{"compound": "Ca3Cu4Sb4", "space_group": "P-3m1", "method": "r²SCAN", "volume-normalised absorption cross-section of a small spherical particle in water over 400–700 nm [μm²/μm³]": 14, "volume-normalised absorption cross-section of a small spherical particle in water over 700–1350 nm [μm²/μm³]": 8.4}
{"compound": "Y6Rh2S", "space_group": "P21/c", "method": "r²SCAN", "maximum ρλ over the transport axes [×10⁻¹⁶ Ω m²]": 39.7, "spin polarization P of the electric current [%]": -14}